NbRh4Ga3 (space group P21/m) / DFT-r2SCAN / enthalpy of formation: -0.68 eV/atom
rhombohedral KY4Th3As6Te2 (space group R-3m) / DFT-PBEsol / enthalpy of formation: -1.45 eV/atom
hexagonal Rh3GeBi (space group P-6m2) / r2SCAN+rVV10 / enthalpy of formation: -0.22 eV/atom
rhombohedral NaAuSc6I12 (space group R-3) / r2SCAN+rVV10 / enthalpy of formation: -1.32 eV/atom
tetragonal Zr2Ru3In2 (space group I4/mmm) / DFT-r2SCAN / enthalpy of formation: -0.44 eV/atom
Ni(HCO3)2 (space group P21/c) / r2SCAN+U / enthalpy of formation: -1.37 eV/atom
LaYO2(O2) (space group P21/m) / r2SCAN+rVV10 / enthalpy of formation: -3.16 eV/atom
monoclinic V20PTe15 (space group Pm) / DFT-PBEsol / enthalpy of formation: -0.34 eV/atom
monoclinic LiCu3Ti2O6 (space group C2/m) / DFT-r2SCAN / enthalpy of formation: -2.16 eV/atom
monoclinic Li2Ca5(CO3)6·2H2O (space group P2_1/c) / HSE06+D3 / enthalpy of formation: -2.12 eV/atom
orthorhombic RaBi2Te4 (space group Pnma) / r2SCAN+rVV10 / enthalpy of formation: -0.77 eV/atom
BaMn2P2 (space group I4/mmm) / DFT-r2SCAN / enthalpy of formation: -1.05 eV/atom